crystal	space group	system	method	remark	result	experiment
BaIn4Ga3	P4/mmm	neutral Ga vacancy (8-fold site), 32-atom cell, from the pure elements	r2SCAN	-	E_f 0.13 eV	-
Ca3Al2Si2	Immm, no. 71	(010) face, 4.5 Å thick film	LDA	doubtful: it includes the strain energy of another functional's geometry	γ_surf 0.95 J m⁻²	-
wolframite-type FeVO4	P2/c	(001) surface, 4.8 Å film	PBEsol+U	not the ground state	IP 7.64 eV	-
Y4S3O4	Amm2	F substituting for O (site 2 of 3), 1 in 12	LDA	doubtful	M_tot per cell 0.337 μ_B; maximum atom-resolved spin moment 0.068 μ_B	-
A15 Ta3Au	-	-	HSEsol	-	theoretical band gap 0.00 eV	band gap 0 eV (A15, a metal, no gap)
MoSi2-type Au2Al	-	(101) face, 15.6 Å thick film	MS0	doubtful: it includes the strain energy of another functional's geometry	γ_surf 1.41 J m⁻²	-
BaPtGaSn2	I4mm, no. 107	-	r2SCAN	-	lattice parameter a 4.791 Å; c-axis lattice parameter 11.00 Å	-
CaYSeS	R3m, no. 160	(11-20) face, 4.0 Å thick film	HSE06	-	WF 2.56 eV	-
Sr2PbO4-type cadmium stannate	-	-	r2SCAN+D3(BJ)-ATM	-	ΔE_f -1.58 eV/atom	-
ScAl2Si2	P-3m1, no. 164	(0001) face, 6.2 Å thick film	MS2	doubtful: it includes the strain energy of another functional's geometry	γ_surf 0.98 J m⁻²	-
NbMnAu2	P4/mmm, no. 123	neutral Au antisite on the Mn site (Au_Mn), cell size N_atoms = 32	PBEsol	-	average outward breathing displacement of the defect's nearest neighbours 0.044 Å; displacement d_max of the most displaced host atom 0.061 Å	-
Ge9C	Cm, no. 8	-	r2SCAN	-	ΔE_f 0.21 eV/atom	-
Sr2Ag4ZnAl3	P-4m2, no. 115	Tl-for-Al substitution (Tl_Al) (4-fold site), 1 out of 12	r2SCAN	-	electronic DOS in a window of about ±0.4 eV centered on the Fermi energy 0.508 states/eV per atom	-
HfCu2Al	P63/mmc, no. 194	-	vdW-DF3-opt1	-	electronic DOS in a window of about ±0.4 eV centered on the Fermi energy 0.369 states/eV per atom	-
V2AlN	R-3m, no. 166	(11-20) face, 7.1 Å thick film	PET-OMat-S (machine-learned potential)	-	γ_surf 2.15 J m⁻²	-
LiGaO2 (lithium gallate)	I-42d, no. 122	(110) face, 9.5 Å thick film	MACE-MPA-0 (machine-learned potential)	-	γ_surf 1.20 J m⁻²	-
Rb2PdBr4Cl2	I4/mmm, no. 139	(101) face, 17.6 Å thick film	PBEsol	-	theoretical minimum direct band gap 0.617 eV	-
hexagonal GST-147	-	Al-for-Sb substitution (Al_Sb) (site 2 of 2), 1 out of 16	MS-B86bl	doubtful: it includes the strain energy of another functional's geometry	substitution energy E_sub -0.59 eV	-
Ca2PtPd	Fm-3m, no. 225	(110) face, 7.3 Å thick film	r2SCAN+SOC	-	γ_surf 0.91 J m⁻²	-
FeIrGa	P-62m, no. 189	neutral O in an interstitial position (O_i), cell size N_atoms = 27	SCAN+rVV10	-	electronic DOS in a window of about ±0.4 eV centered on the Fermi energy 0.441 states/eV per atom; spin polarization near the Fermi level -18.28 %; M_tot per cell 30.82 μ_B; maximum atom-resolved spin moment 3.209 μ_B	-
TiPd3	I4/mmm, no. 139	(100) face, 9.7 Å thick film	HSE06	doubtful: it includes the strain energy of another functional's geometry	γ_surf 1.88 J m⁻²	-
In2S2Te	I41md	Sb substituting for S, 1 in 12	PBEsol	-	lattice parameter a 7.512 Å; c-axis lattice parameter 11.15 Å; ⟨d_NN⟩ (dopant site, 3-fold coordination) 2.833 Å; volume change per atom 1.071 %	-
La2BiTe	R-3m, no. 166	P-for-Te substitution (P_Te), 1 out of 7	PBEsol	-	electronic DOS in a window of about ±0.4 eV centered on the Fermi energy 0.456 states/eV per atom	-
Ti2AgAl3	C2/m	Au substituting for Ag, 1 in 6	r2SCAN+SOC	-	substitution energy E_sub -0.97 eV	-
Be3ZnCd2Se3Te3	P31m, no. 157	(10-10) face, 18.3 Å thick film	PBEsol+D3(BJ)	doubtful: it includes the strain energy of another functional's geometry	γ_surf 0.70 J m⁻²	-
MnFe5Co6	Immm, no. 71	neutral Mn antisite on the Co site (Mn_Co) (next to 6 Fe and 2 Mn), pure-element reservoirs, 24-atom supercell	PBEsol	-	E_f 0.57 eV	-
Y3ZnN	Pnma, no. 62	Ga-for-Zn substitution (Ga_Zn), 1 out of 8	r2SCAN	-	substitution energy E_sub -0.68 eV	-
Sr2GeO4 (strontium orthogermanate)	I4/mmm, no. 139	-	r2SCAN	doubtful	hole effective mass (harmonic mean over directions) 1.373 m0	-
W2ReS3Se3	Cm	sheet, 1 layer	LDA	-	electronic DOS in a window of about ±0.2 eV centered on the Fermi energy 0.526 states/eV per atom	-
Ge2SbSe3	P-1, no. 2	neutral Se vacancy (V_Se) (next to 3 Ge), cell size N_atoms = 36	rVV10	-	electronic DOS in a window of about ±0.4 eV centered on the Fermi energy 0.239 states/eV per atom	-
CaIn2SnBi2	Pmc21, no. 26	-	r2SCAN	-	volume per atom 30.8 Å3/atom	-
CsKScInO4	P-1, no. 2	-	SevenNet-l3i5 (machine-learned potential)	-	volume per atom 15.9 Å3/atom	-